Simulation summary

| crystal | system | theory | remark | formation energy starting from the H-saturated site, charge state q = +1 [eV] | formation energy starting from the H-saturated site, charge state q = 0 [eV] | formation energy starting from the H-saturated site, charge state q = -1 [eV] |
|---|---|---|---|---|---|---|
| nitrogen-incorporated SiO2 on Si(110) | Si dangling bond (backed by three Si, a centre of the Pb family) near the interface, 1.0 Å into the Si from interface 2, Fermi level at the VBM of Si, against H2 molecules | r2SCAN | one site in one model; not checked against measurements | 1.20 | 1.08 | 1.75 |